r2SCAN+rVV10 run on Si(100)-(2×1), with one H on each dimer atom, band of the rock of CH3 bonded to C (mixed with the N-C stretch of CH3 bonded to N; the higher in wavenumber of 2 such; one mode per cell) at the reacting site after the step Si-H* + Hf(NEtMe)4 → Si-Hf(NEtMe)3* + HNEtMe, 1.2 nm² cell (remark: the product may have lower forms) finished: fraction of the band's vibrational character from the assigned motion = 21 %
r2SCAN+rVV10 run on bare α-quartz SiO2(0001), closed by siloxane bridges, band of the rock of CH3 bonded to N (mixed with the antisymmetric deformation of CH3 bonded to N; the highest in wavenumber of 4 such; one mode per cell) at the reacting site after the step SiMe3(NMe2) → SiMe3* + NMe2*, 1.4 nm² cell (remark: the product may have lower forms) finished: fraction of the band's vibrational character from the assigned motion = 51 %
r2SCAN+rVV10 run on bare SnO2(110) in the rutile structure, band of the antisymmetric Sn-O stretch of O bonded to Hf and three Sn (the higher in wavenumber of 2 such; one mode per cell) at the reacting site after the step HfCl4 → HfCl3* + Cl*, 1.3 nm² cell (remark: the product may have lower forms; less sure, as it couples to atoms that were held) finished: fraction of the band's vibrational character from the assigned motion = 73 %
r2SCAN+rVV10 run on (OH + H)/AlN(10-10) at full coverage (one OH atop each surface Al, one H atop each surface N), band of the bend of OH bonded to Al (mixed with the Al-O stretch of OH bonded to Al; the higher in wavenumber of 2 such; one mode per cell) at the reacting site after the step O-H* + MoO2Cl2 → O-MoO2Cl* + HCl, 0.9 nm² cell (remark: the product may have lower forms) finished: fraction of the band's vibrational character from the assigned motion = 43 %
r2SCAN+rVV10 run on β-Si3N4(0001) surface terminated with 6.0 NH2 and 6.0 NH per nm², band of the skeletal bend at CH bonded to two C and Ru (mixed with the bend of CH bonded to two C and Ru; skeletal bend at Ru bonded to five C and N; the higher in wavenumber of 2 such; 2 modes per cell) at the reacting site after the step N-H* + RuCp2 → N-Ru(C5H5)* + CpH, 1.5 nm² cell (remark: the product may have lower forms) finished: fraction of the band's vibrational character from the assigned motion = 44 %
r2SCAN+rVV10 run on bare Mo(110) surface, band of the bend of CH bonded to two C, Mo and Pt (mixed with the rock of CH3 bonded to C; bend of CH bonded to two C and three Mo; one mode per cell) at the reacting site after the step Pt(MeCp)Me3 → Pt(MeCp)Me2* + Me*, 1.1 nm² cell (remark: other bonds also changed, which the equation doesn't show; the product may have lower forms) finished: fraction of the band's vibrational character from the assigned motion = 39 %
r2SCAN+rVV10 run on hydroxyl-terminated α-Al2O3(0001) (15.3 μ-OH/nm²), band of the bend of OH bonded to two Al (mixed with the antisymmetric Mo-F stretch of F bonded to Mo; the 7th highest in wavenumber of 7 such; one mode per cell) at the reacting site before the step O-H* + (O)2MoF4* → (O)3MoF3* + HF (earlier: MoF6 binds at O-H and loses F as HF, then the grafted group loses F as HF to another O-H), 1.4 nm² cell (remark: less sure, as it couples to atoms that were held) finished: fraction of the band's vibrational character from the assigned motion = 31 %
r2SCAN+rVV10 run on amorphous InGaZnO4 with a surface OH density of 6.9 nm⁻², band of the bend of OH bonded to Ga (mixed with the bend of OH bonded to Ga and In; bend of OH bonded to two Zn; one mode per cell) at the reacting site after the step O-AlCl2* + H2O → O-AlCl(OH)* + HCl (earlier: AlCl3 monomer binds at O-H and loses Cl as HCl), 1.2 nm² cell (remark: one small patch, and a learned potential made the glass; noisy force constants; the product may have lower forms) finished: fraction of the band's vibrational character from the assigned motion = 52 %
r2SCAN+rVV10 run on hydroxylated (-111)-oriented monoclinic HfO2 surface with 2.3 × 10¹⁴ terminal and 2.3 × 10¹⁴ bridging OH per cm², band of the wag of CH2 bonded to C and Si (mixed with the rock of CH3 bonded to C; one mode per cell) at the reacting site after the step O-H* + Si(nPr)Cl3 → O-Si(nPr)Cl2* + HCl, 1.3 nm² cell (remark: the product may have lower forms) finished: fraction of the band's vibrational character from the assigned motion = 73 %
r2SCAN+rVV10 run on clean p(2×2)-reconstructed Ge(100) surface with asymmetric dimers, band of the rock of CH3 bonded to N (mixed with the rock of CH3 bonded to C; the lower in wavenumber of 2 such; 4 modes per cell) at the reacting site after the step Hf(NEtMe)4 → Hf(NEtMe)3* + NEtMe*, 1.3 nm² cell (remark: the product may have lower forms) finished: fraction of the band's vibrational character from the assigned motion = 53 %
r2SCAN+rVV10 run on bare Ir(111) surface, band of the bend of CH bonded to two C, Ir and Pt (mixed with the rock of CH2 bonded to C and Ir; the 5th highest in wavenumber of 5 such; 3 modes per cell) at the reacting site after the step Pt(MeCp)Me3 → C9H15Pt* + H* (Pt(MeCp)Me3 dissociates at a C-H bond of the ring's methyl), 1.0 nm² cell (remark: the product may have lower forms) finished: fraction of the band's vibrational character from the assigned motion = 54 %
r2SCAN+rVV10 run on bare Ru(0001) surface, band of the bend of SiH bonded to three Ru (mixed with the wag of H bonded to Ru and Si; antisymmetric stretch of H bonded to Ru and Si; the 3rd highest in wavenumber of 3 such; one mode per cell) at the reacting site before the step Cl* + SiH3* → SiH3Cl (earlier: SiH3Cl dissociates at its bond to Cl), 1.0 nm² cell finished: fraction of the band's vibrational character from the assigned motion = 52 %
r2SCAN+rVV10 run on bare W(110) surface, band of the rock of CH2 bonded to C and Ru (mixed with the rock of CH3 bonded to C; C-C stretch of CH3 bonded to C; the higher in wavenumber of 2 such; one mode per cell) at the reacting site after the step Ru(dmbd)(CO)3 → Ru(dmbd)(CO)2* + CO* (dmbd = 2,3-dimethylbutadiene), 1.1 nm² cell (remark: the product may have lower forms) finished: fraction of the band's vibrational character from the assigned motion = 36 %